| crystal | space group | method | shear modulus G [GPa] | Young's modulus E [GPa] | measured |
|---|---|---|---|---|---|
| BeB₃₁ON₃₁ | R3m | r²SCAN | 388 | 870 | - |
| Mg₃FePt₁₂ | P4/mmm | r²SCAN | 88 | 233 | - |
| GdAl₂₃GeSi₅O₄₈ | P1 | r²SCAN | 110 | 278 | - |
| Ta | P2/m | r²SCAN | 55 | 151 | Ta (bcc, Im-3m): shear modulus = 68.6 GPa, Young's modulus = 185.7 GPa |
| NiPtSi₂ | P2₁/m | r²SCAN | 86 | 224 | - |
| BaPd₃Al₂ | P6/mmm | r²SCAN | 42 | 111 | - |
| CaB₃N₄H | P2₁/c | r²SCAN | 41 | 105 | - |
| ScHf₈TiN₁₂ | C2/m | DFT-LDA | 167 | 408 | - |
| Er₄Mg₃Si₂ | P2/m | r²SCAN | 35 | 87 | - |
| ScNiGa2 | Cmcm | r²SCAN | 69 | 174 | - |
| LiIr2O4 | P2/m | r²SCAN | 37 | 97 | - |
| Ni₆RuZn | P4/mmm | r²SCAN | 94 | 245 | - |
| La₄Os₁₂Ir₃As₄₉ | R3 | r²SCAN | 90 | 223 | - |
| TlLaO3 | Pnma | GGA-PBEsol | 35 | 95 | - |
| Ba₂OsO₆ | Fm3̄m | r²SCAN | 26 | 69 | - |
| IrSi2 | P-3m1 | r²SCAN | 21 | 61 | - |
| Ni₂MoO₆ | P321 | r2SCAN+U | 91 | 233 | - |
| Ga₃AlSb₄ | P4̄3m | r2SCAN+rVV10 | 34 | 85 | - |
| Ti₁₆N₂₁ | C2/m | r²SCAN | 140 | 348 | - |
| LaO | P3̄m1 | r2SCAN+rVV10 | 27 | 70 | - |
| Y₅Ru₃ | P4/mmm | r²SCAN | 33 | 85 | - |
| La₇C₅₄ | P3̄1m | r2SCAN+rVV10 | 101 | 249 | - |
| Sc₈Ti₁₃C₁₉ | P3̄ | r²SCAN | 132 | 312 | - |
| Hf₂Ni₂InSb | I4̄2d | r²SCAN | 83 | 206 | - |
| Fe₂CoNiP₈ | P1 | r²SCAN | 130 | 310 | - |
| Mg₇VO₈ | Fm3̄m | r²SCAN | 130 | 311 | - |
| FeAlO₃ | C2/m | r2SCAN+U | 87 | 224 | - |
| MgAl₂ZrN₄ | P3̄m1 | r²SCAN | 114 | 285 | - |
| VO(AsO₄) | P4/n | r2SCAN+D4 | 44 | 101 | - |
| SrMn₃(P₂O₇)₂ | P2₁/c | r2SCAN+U | 44 | 112 | - |
| thortveitite-type Ca2As2O7 | C2/m | r²SCAN | 39 | 102 | - |
| Zn₂GaSbN₄ | Pna2₁ | r2SCAN+rVV10 | 81 | 210 | - |